formula, case, theory, remark, result
carbon-doped oxide (SiCOH) with one CH3 per Si (amorphous Si22C22O33H66 model), "reaction Si-CH3 + H2S → Si-SH + CH4 of one molecule with one Si-CH3 bond, at one 1.84 Å bond picked as typical, with the attacked Si bonded to O at 1.62, O at 1.63, O at 1.63 and C at 1.84 Å, and the leaving C to 3 H and 1 Si at angles of 111°, 111° and 111° to the bond, in the product", r2SCAN+rVV10, the glass is a bond-switching model, partial charge of the attacked silicon from Bader analysis 3.14 e; Bader charge of the molecule-derived S -0.66 e
"a-SiO2 (1 OH per 6 Si, Si36O75H6 supercell)", "reaction Si-O + CH3OH → Si-OCH3 + H-O of one molecule with one Si-O bond, bare site, one Si–O bond (1.63 Å, Si–O–Si angle 138°) chosen for a low-lying TS, with 4 O around the Si to be attacked and 2 Si around the leaving O", r2SCAN+rVV10, the glass is a bond-switching model, partial charge of the attacked silicon from Bader analysis 3.26 e; Bader charge on the leaving O atom -1.63 e
low-density a-SiO2, "reaction Si-O + NH3 → Si-NH2 + H-O of one molecule with one Si-O bond, at the TS for cleavage of one typical Si–O bond (length 1.61 Å, Si–O–Si angle 146°, Si center bound to 4 O, departing O to 2 Si)", r2SCAN+rVV10, the glass is a bond-switching model, partial charge of the attacked silicon from Bader analysis 3.23 e; Bader charge on the leaving O atom -1.53 e; Bader charge of the molecule-derived N -1.53 e; Bader effective charge of the H atom that undergoes transfer 0.66 e
organosilicate glass (SiCOH) with one methyl group to three Si (modelled as Si30C10O55H30), "reaction Si-O + H2S → Si-SH + H-O of one molecule with one Si-O bond, at one 1.62 Å bond picked as typical, with the attacked Si bonded to 4 O, and the leaving O to 2 Si at an angle of 137° to the bond, in the product", r2SCAN+rVV10, the glass is a bond-switching model; the attacked bond doesn't fully break, partial charge of the attacked silicon from Bader analysis 3.14 e; Bader charge on the leaving O atom -1.53 e; Bader charge of the molecule-derived S -0.64 e; Bader effective charge of the H atom that undergoes transfer 0.67 e
Si40O40N18C10H14 model of amorphous SiOCN with 11 at.% hydrogen, "reaction Si-O + CH3OH → Si-OCH3 + H-O of one molecule with one Si-O bond, unreacted molecule beside one Si–O bond (1.63 Å, chosen for a low saddle-point energy), Si under attack 4-fold coordinated by O, leaving O 2-fold by Si at 156° to the bond", r2SCAN+rVV10, the glass is a bond-switching model, partial charge of the attacked silicon from Bader analysis 3.26 e; Bader charge on the leaving O atom -1.63 e; Bader charge of the molecule-derived O -1.18 e; Bader effective charge of the H atom that undergoes transfer 0.62 e
amorphous hydrogenated silicon-rich nitride (SiN:H) with 13 atomic percent hydrogen (simulation cell Si52N56H16), "reaction Si-H + HBr → Si-Br + H2 of one molecule with one Si-H bond, at one 1.48 Å bond picked as typical, with the attacked Si bonded to 1 H and 3 N, and the leaving H to 1 Si, in the product", r2SCAN+rVV10, the glass is a bond-switching model; the molecule splits at another bond first, partial charge of the attacked silicon from Bader analysis 3.00 e; Bader charge of the molecule-derived Br -0.70 e
a-MgSiO3, "reaction Si-O + H2 → Si-H + H-O of one molecule with one Si-O bond, TS, representative 1.68 Å bond, attacked Si with 4 O neighbours, leaving O with 2 Si + 1 Mg neighbours at 90° and 154° to the bond", r2SCAN+rVV10, a learned potential made the glass, partial charge of the attacked silicon from Bader analysis 3.18 e; Bader charge on the leaving O atom -1.55 e; atoms-in-molecules (AIM) net charge of the molecule's attacking hydrogen -0.32 e; Bader effective charge of the H atom that undergoes transfer 0.25 e
amorphous HfSiO4, "reaction Si-O + HCl → Si-Cl + H-O of one molecule with one Si-O bond, at one 1.62 Å bond picked as typical, with the attacked Si bonded to 4 O, and the leaving O to 2 Si at an angle of 138° to the bond, before the molecule comes", r2SCAN+rVV10, a learned potential made the glass, partial charge of the attacked silicon from Bader analysis 3.26 e; Bader charge on the leaving O atom -1.63 e
Si32C16O48H32 model of organosilicate glass (SiCOH) in which one bridge in four is CH2, "reaction Si-O + H2S → Si-SH + H-O of one molecule with one Si-O bond, at a single Si–O bond (length 1.62 Å) picked for a low-lying product, the Si attacked having 4 O bonded and the O leaving having 2 Si, angled 131° to the bond, TS", r2SCAN+rVV10, the glass is a bond-switching model, partial charge of the attacked silicon from Bader analysis 3.18 e; Bader charge on the leaving O atom -1.55 e; Bader charge of the molecule-derived S -0.54 e; Bader effective charge of the H atom that undergoes transfer 0.64 e
"hydrogenated amorphous silicon, with 10% H (modelled as H12Si108)", "reaction Si-Si + H2S → Si-SH + H-Si of one molecule with one Si-Si bond, at one 2.39 Å bond picked for a low transition state, with the attacked Si bonded to 4 Si, and the leaving Si to 4 Si at angles of 94°, 120° and 124° to the bond, with the molecule beside it, before it reacts", r2SCAN+rVV10, a learned potential made the glass, partial charge of the attacked silicon from Bader analysis 0.18 e; Bader charge on the leaving Si atom -0.04 e; Bader charge of the molecule-derived S -0.03 e; Bader effective charge of the H atom that undergoes transfer 0.00 e
amorphous hydrogenated silicon carbide (a-SiC:H) containing 42 at.% hydrogen (Si40C44H60 model), "reaction Si-C + H2S → Si-SH + H-C of one molecule with one Si-C bond, at one 1.89 Å bond picked for a low product, with the attacked Si bonded to 4 C, and the leaving C to 1 H and 3 Si at angles of 84°, 113° and 116° to the bond, at the transition state", r2SCAN+rVV10, the glass is a bond-switching model; the highest of 2 saddles, partial charge of the attacked silicon from Bader analysis 2.64 e; Bader charge on the leaving C atom -1.80 e; Bader charge of the molecule-derived S -0.13 e; Bader effective charge of the H atom that undergoes transfer 0.07 e
non-crystalline SiOₓ of composition x = 1.75 (Si40O70 cell), "reaction Si-Si + NH3 → Si-NH2 + H-Si of one molecule with one Si-Si bond, at one 2.3 Å bond picked for a low product, with the attacked Si bonded to 3 O and 1 Si, and the leaving Si to 3 O and 1 Si at angles of 110°, 110° and 111° to the bond, at the transition state", r2SCAN+rVV10, the glass is a bond-switching model; other bonds change too, partial charge of the attacked silicon from Bader analysis 3.12 e; Bader charge on the leaving Si atom 2.62 e; Bader charge of the molecule-derived N -1.45 e; Bader effective charge of the H atom that undergoes transfer -0.32 e
amorphous Si2N2O, "reaction Si-O + CH3OH → Si-OCH3 + H-O of one molecule with one Si-O bond, at one 1.63 Å bond picked for a low transition state, with the attacked Si bonded to 3 O and 1 N, and the leaving O to 2 Si at an angle of 122° to the bond, with the molecule beside it, before it reacts", r2SCAN+rVV10, a learned potential made the glass, partial charge of the attacked silicon from Bader analysis 3.22 e; Bader charge on the leaving O atom -1.62 e; Bader charge of the molecule-derived O -1.32 e; Bader effective charge of the H atom that undergoes transfer 0.68 e
borosilicate glass with a 4:15 molar ratio of boron to silicon (model composition Si30B8O72), "reaction Si-O + NH3 → Si-NH2 + H-O of one molecule with one Si-O bond, at one 1.62 Å bond picked for a low transition state, with the attacked Si bonded to 4 O, and the leaving O to 1 B and 1 Si at an angle of 126° to the bond, before the molecule comes", r2SCAN+rVV10, the glass is a bond-switching model, partial charge of the attacked silicon from Bader analysis 3.27 e; Bader charge on the leaving O atom -1.62 e
fluorosilicate glass (SiOF) with 7% F (modelled as Si36F8O68), "reaction Si-O + H2S → Si-SH + H-O of one molecule with one Si-O bond, at one 1.63 Å bond picked for a low product, with the attacked Si bonded to 4 O, and the leaving O to 2 Si at an angle of 128° to the bond, at the transition state", r2SCAN+rVV10, the glass is a bond-switching model, partial charge of the attacked silicon from Bader analysis 3.17 e; Bader charge on the leaving O atom -1.51 e; Bader charge of the molecule-derived S -0.61 e; Bader effective charge of the H atom that undergoes transfer 0.66 e
hydrogenated amorphous SiCN with 21 atomic percent hydrogen (simulated as Si46N32C26H28), "reaction Si-N + HCl → Si-Cl + H-N of one molecule with one Si-N bond, at one 1.71 Å bond picked for a low transition state and as typical, with the attacked Si bonded to 1 H and 3 N, and the leaving N to 1 H and 2 Si at angles of 92° and 131° to the bond, in the product", r2SCAN+rVV10, the glass is a bond-switching model; the attacked bond doesn't fully break, partial charge of the attacked silicon from Bader analysis 2.96 e; Bader charge on the leaving N atom -1.70 e; Bader charge of the molecule-derived Cl -0.77 e; Bader effective charge of the H atom that undergoes transfer 0.45 e
a-CaMgSi2O6, "reaction Si-O + NH3 → Si-NH2 + H-O of one molecule with one Si-O bond, unreacted molecule beside one Si–O bond (1.7 Å, chosen for a low saddle-point energy), Si under attack 5-fold coordinated by O, leaving O 2-fold by Si at 126° to the bond", r2SCAN+rVV10, a learned potential made the glass; other bonds change too, partial charge of the attacked silicon from Bader analysis 3.25 e; Bader charge on the leaving O atom -1.62 e; Bader charge of the molecule-derived N -1.40 e; Bader effective charge of the H atom that undergoes transfer 0.42 e
a-Zn2SiO4, "reaction Si-O + HCl → Si-Cl + H-O of one molecule with one Si-O bond, at one 1.61 Å bond picked for a low transition state, with the attacked Si bonded to 4 O, and the leaving O to 1 Si and 2 Zn at angles of 100° and 163° to the bond, before the molecule comes", r2SCAN+rVV10, a learned potential made the glass, partial charge of the attacked silicon from Bader analysis 3.22 e; Bader charge on the leaving O atom -1.50 e